Calculated properties

formula	symmetry	system	theory	remark	result
heazlewoodite-type Ni$_3$Se$_2$	-	(0001) facet, 9.5 Å thick	v2-sregTM	-	density of states within about 0.2 eV of the Fermi level 0.866 states/eV per atom
tetragonal LaYInGa	P4mm	(110) facet, 13.0 Å thick	DFT-r2SCAN	-	density of states within about 0.2 eV of the Fermi level 0.689 states/eV per atom
tetragonal Ni$_8$Al	I4/mmm	(001) facet, 5.2 Å thick	HISS	doubtful: the cells may be in different spin or electronic states, so their differences needn't come from the stated change	density of states within about 0.2 eV of the Fermi level 0.190 states/eV per atom; spin polarisation near the Fermi level -4.52 %; largest spin moment on one atom 0.960 μB
monoclinic Y$_5$SiSe$_5$	C2/m	(100) facet, 18.2 Å thick	DFT-PBEsol	-	density of states within about 0.2 eV of the Fermi level 0.282 states/eV per atom
TaCrAlC	P63mc	(10-10) surface, 5.1 Å film	AM05	-	density of states within about 0.2 eV of the Fermi level 0.793 states/eV per atom; largest spin moment on one atom 2.487 μB
orthorhombic HfAs	Cmcm	(010) facet, 9.7 Å thick	DFT-HSE06	-	density of states within about 0.2 eV of the Fermi level 0.461 states/eV per atom
MgAgAs-type ErAuSn	-	-	DFT (LDA)	-	density of states within about 0.2 eV of the Fermi level 6.110 states/eV per atom; mean Fermi velocity 0.403 10⁵ m/s; spin polarisation near the Fermi level -93.86 %; largest spin moment on one atom 2.511 μB
orthorhombic Ni$_5$Si	Pmmn	(001) facet, 9.8 Å thick	WC	-	density of states within about 0.2 eV of the Fermi level 1.257 states/eV per atom; spin polarisation near the Fermi level -38.82 %; largest spin moment on one atom 0.353 μB
NiTi	P21/m	(001) surface, 18.6 Å film	WC	-	density of states within about 0.2 eV of the Fermi level 0.777 states/eV per atom
hexagonal Mg$_3$Pd$_2$Ag$_3$	P$\bar{6}$2m	-	DFT (LDA)	-	density of states within about 0.2 eV of the Fermi level 0.338 states/eV per atom
orthorhombic V$_2$Rh$_3$	Immm	(001) facet, 20.6 Å thick	r2SCAN+SOC	-	density of states within about 0.2 eV of the Fermi level 1.029 states/eV per atom
AuPd2InSn2	P-3m1	-	r2SCAN+SOC	-	density of states within about 0.2 eV of the Fermi level 0.388 states/eV per atom
ZrInSn2	P4/mmm	(110) surface, 8.2 Å film	mBEEF	doubtful	density of states within about 0.2 eV of the Fermi level 0.568 states/eV per atom
Hf4GaSnN2	P-6m2	(11-20) surface, 6.4 Å film	WC	-	density of states within about 0.2 eV of the Fermi level 0.554 states/eV per atom
rhombohedral Ag$_3$Cu$_2$Al$_3$	R3m	-	DFT (LDA)	-	density of states within about 0.2 eV of the Fermi level 0.283 states/eV per atom
tetragonal ErAu$_4$	I4/m	-	DFT (LDA)	-	density of states within about 0.2 eV of the Fermi level 3.746 states/eV per atom; spin polarisation near the Fermi level -91.47 %; largest spin moment on one atom 2.522 μB
Zr$_3$RhCo$_2$Ga$_3$	-	film with its surfaces parallel to the (10$\bar{1}$0) planes, thickness ≈ 12 Å, indices referred to the ordered cell, Ni substituted for the outermost Co	optB88-vdW	-	density of states within about 0.2 eV of the Fermi level 0.776 states/eV per atom
TaMnGe	P-62m	(10-10) surface, 5.6 Å film	HSE12s	-	density of states within about 0.2 eV of the Fermi level 0.634 states/eV per atom; spin polarisation near the Fermi level -31.55 %; largest spin moment on one atom 4.096 μB
ZrNi2Ga	-	(110) film, about 8 Å thick	DFT-HSE06	-	density of states within about 0.2 eV of the Fermi level 0.366 states/eV per atom
rhombohedral Zr$_2$PS$_2$	R$\bar{3}$m	-	DFT-r2SCAN	-	density of states within about 0.2 eV of the Fermi level 0.377 states/eV per atom
orthorhombic TiRh$_6$Al$_5$	Cmmm	(010) facet, 19.0 Å thick	DFT-r2SCAN	-	density of states within about 0.2 eV of the Fermi level 0.409 states/eV per atom
CoGe	Pnma	(100) surface, 10.7 Å film	BEEF-vdW	-	density of states within about 0.2 eV of the Fermi level 0.833 states/eV per atom; spin polarisation near the Fermi level -25.96 %; largest spin moment on one atom 1.246 μB
LiCe2O3H	Immm	-	DFT-PBEsol	-	density of states within about 0.2 eV of the Fermi level 1.613 states/eV per atom; spin polarisation near the Fermi level 88.26 %; largest spin moment on one atom 0.668 μB
Ti2MoSb	P4/mmm	(110) surface, 4.8 Å film	DFT-HSE06	-	density of states within about 0.2 eV of the Fermi level 0.868 states/eV per atom
Sc4SiSe3	I4/mmm	(100) surface, 5.4 Å film	DFT-PBEsol	doubtful	density of states within about 0.2 eV of the Fermi level 0.489 states/eV per atom
trigonal Fe$_7$Co$_2$	P$\bar{3}$m1	(10$\bar{1}$0) facet, 3.4 Å thick	DFT (LDA)	-	density of states within about 0.2 eV of the Fermi level 1.021 states/eV per atom; spin polarisation near the Fermi level -53.85 %; largest spin moment on one atom 2.784 μB
tetragonal VPd$_2$Au$_2$	I4/mmm	(110) facet, 7.8 Å thick	MS-B86bl	-	density of states within about 0.2 eV of the Fermi level 0.663 states/eV per atom
tetragonal La$_2$PdGa	P4/mmm	-	DFT-HSE06	doubtful	density of states within about 0.2 eV of the Fermi level 0.465 states/eV per atom
La2Pt2Au	P4/mbm	(101) surface, 12.1 Å film	vdW-DF-cx	doubtful	density of states within about 0.2 eV of the Fermi level 0.592 states/eV per atom
tetragonal PuMn$_2$Si$_2$	I4/mmm	-	DFT-HSE06	-	density of states within about 0.2 eV of the Fermi level 0.386 states/eV per atom; spin polarisation near the Fermi level -6.13 %; largest spin moment on one atom 4.687 μB
YbTl$_3$	-	film with its surfaces parallel to the (111) planes, thickness ~8 Å, Pb replacing the outermost Tl atoms	DFT-HSE06	doubtful	density of states within about 0.2 eV of the Fermi level 0.545 states/eV per atom
La$_2$C$_2$O	-	film with its surfaces parallel to the (010) planes, ~9 Å thick, indexed on the ordered crystal's axes	DFT-PBEsol	-	density of states within about 0.2 eV of the Fermi level 0.276 states/eV per atom